Within HSE, an As_Si-Mg_Si pair in 4H-silicon carbide (P63mc) (4H polytype, charge +1, spin 1, on the hexagonal site of Si and the quasi-cubic site of Si, about Cs symmetry, nucleus: Mg with 4 C at 2.07 to 2.13 Å, part of the defect, 2.13 Å from the atom with the most spin) is found to have a ²⁵Mg nuclear quadrupole coupling constant of -11.7 MHz, an asymmetry of the EFG tensor of 0.27, an atomic spin population (Voronoi partitioning) of 0.101 electrons, a s contribution to the site's PAW-sphere spin magnetisation of -0.007 electrons, a p-orbital spin population in the atom's PAW sphere of 0.037 electrons and a d-projected spin magnetization within the atom's PAW sphere of 0.013 electrons. Hf on In's site next to a vacancy of Ga in InGaZnO4 (P2/m) (with its cations ordered, on the In site with 6 O neighbours at a mean 2.19 Å, net spin 0 μB at charge +2 and 1 μB at charge +1, in a metastable form at charge +2 and +1) was studied in HSE (remark: the same atoms are lower as another defect; the spin is unsure; may be a broken-symmetry spin state), where its ΔQ (+2/+1) equals 3.65 amu^½ Å and its peak atomic displacement for the +2/+1 charge-state pair equals 0.25 Å. A C atom (bonded to 3 H and C; one of 3 alike) of intact adsorbed AlEt3 on AlN(0001), with NH2 on three in four of the top Al atoms and NH3 on the rest (coverage 1.00 per nm²) was studied in r2SCAN on r2SCAN+rVV10 geometries (remark: the slab has an unscreened polarization field), where its net Bader charge of the carbon atom in the ground state equals 0.04 e, its q_Bader(C) with the core hole (hole charge included) equals -1.07 e, its ΔN_Bader of the adsorbate (core-hole state minus ground state, overestimates charge transfer) equals 0.08 and its highest minus lowest initial-state C 1s core-level shift (CLS) among like atoms equals 0.15 eV. Within HSE06 (partly with r2SCAN force constants) + T-matrix, the N_i defect in zinc-blende boron arsenide (in the q = +1 charge state) (remark: not checked against measurements; from a small supercell, whose images affect the defect strongly; rough, as an atom is too loosely held to be harmonic) is found to have a minimum resonant phonon-scattering frequency, sharp or broad, from the phase shifts δ(ω) of 3.1 THz. A Ga atom (bonded to 4 O; to 5 O without the defect; 2.28 Å from the defect) at an O vacancy (charge 0; the missing O was bonded to 3 Ga; nearest metals Ga at 1.5 Å, Ga at 1.6 Å, Ga at 2.3 Å, Ga at 3.4 Å and Ga at 3.4 Å) in amorphous oxide of Ga and Zn in the atomic ratio 5:1 was studied in r²SCAN (remark: such values missed their lab check; a learned potential made the glass), where its nuclear quadrupole coupling constant C_Q of ⁷¹Ga equals -15.8 MHz and its asymmetry η_Q of the quadrupole coupling tensor equals 0.67. Within r2SCAN+rVV10, a surface Al atom (bonded to 4 O, and to O of the adsorbate; 1.6 Å below the adsorbate-free surface's top heavy atom) beside intact adsorbed acetic acid on hydroxylated α-Al2O3(0001), with 5.1 terminal OH and 5.1 bridging OH per nm² (coverage 0.73 per nm²) (remark: a bond of the surface opens) is found to have a shortest Al-O bond distance of 1.74 Å, a d_max(Al–O) of 1.96 Å and a surface–adsorbate Al–O bond length of 1.92 Å. the surface reaction MoF6(ads) + SiI3(ads) → MoF5(ads) + SiFI3(ads) on Si-terminated Mo5Si3(110) was studied in harmonic transition-state theory on optB88-vdW//rev-vdW-DF2 (remark: the same calculation in rev-vdW-DF2 missed its lab check on barriers; the path may rise further; a much lower path may exist; only an estimate, as no saddle converged; further bonds break past the saddle), where its log10 of the site-normalized forward rate constant in s⁻¹ at unit coverages, 200 °C equals 2.3, its log10 of the site-normalized forward rate constant in s⁻¹ at unit coverages, 300 °C equals 4.2, its log10 of the site-normalized forward rate constant in s⁻¹ at unit coverages, 400 °C equals 5.5 and its log10 of the reverse reaction rate per site in s⁻¹ at unit coverages and 300 °C equals 3.0. Within DD-RSH-CAM, the Li_i defect in monoclinic Al7BN8 (Cm) (alloy with ordered site occupancies) (remark: this charge state isn't settled) is found to have a nearest-neighbor Li-N distance (charge state -1) of 1.80 Å and a nearest-neighbor Li-N distance (charge state -3) of 1.82 Å. A La_Hf-Zr_Hf pair in monoclinic hafnium oxide (P21/c) (charge +2, spin 3/2, about C1 symmetry, nucleus: Zr with 7 O at 2.05 to 2.19 Å, part of the defect, 7.86 Å from the atom with the most spin) was studied in PBEsol on HSE06 geometries (remark: the isotropic part lacks core polarization), where its ⁹¹Zr anisotropic hyperfine coupling constant b (A∥ = a + 2b) equals -0.12 MHz. wurtzite GaN co-doped with Zn (16.7% of cation sites) and Ti (16.7% of cation sites) ((0001) epitaxial film, +2% biaxial strain, alloy modeled by one Ga32Zn8Ti8N48 SQS, polarization reversal of 48 formula units along the lowest path found without constraints) was studied in HSE06 on r2SCAN+rVV10 geometries, where its theoretical electronic band gap (at the transition state) equals 2.20 eV. the reaction Mo(C6H6)(CO)3* → Mo(CO)3* + C6H6* on Mo(110) precovered with 9.1 NH per nm² (1.75 nm² cell) was studied in harmonic transition-state theory on RPBE//rev-vdW-DF2 (remark: counts from the reactant's rearranged layer; the top may be too high, as its layer is in a higher form than the reactant's; only an estimate, as no saddle converged; may be too fast, as any rise to the separated fragments isn't counted), where its base-10 logarithm of the reaction probability per incident gas molecule at 300 °C, if not blocked by the layer equals -16.3. Within r2SCAN + harmonic transition-state theory, an N(Si)2(Ga) dangling-bond defect near the interfaces of Si3N4 with the polar faces of Al0.25Ga0.75N (1.5 Å into the amorphous Si3N4 from interface 1, the metal face, (0001), of Al0.25Ga0.75N against Si3N4, total charge 0, reaction: N-H → bare N + H on a nearby anion) (remark: one path at one site in one model; only H's modes are counted; no tunnelling; not checked against measurements) is found to have a forward-rate isotope ratio, H over D, at T = 125 °C of 3.6, a forward-rate isotope ratio, H over D, at T = 400 °C of 2.2, a H/D KIE for the reverse step at 125 °C of 3.5 and a H/D KIE for the reverse step at 400 °C of 2.3.